Simulation summary

Calculations on the TS of the protolysis AlF₂I(g) + HI(g) → AlFI₂(g) + HF(g) (along the singlet reaction coordinate) with ωB97X-D3(BJ) yield a d(H–F) of the forming bond of 1.30 Å and a BO_Mayer(H–F) of the forming bond of 0.28.
With ωB97X-D3(BJ), we obtain for the encounter complex in the gas-phase protolytic reaction of PtF₆ with N₂H₄ yielding Pt(NH₂NH)F₅ and HF (triplet multiplicity) a H-F bond distance (bond that forms during the reaction) of 1.54 Å and a MBO of the H–F bond that forms in the reaction of 0.15.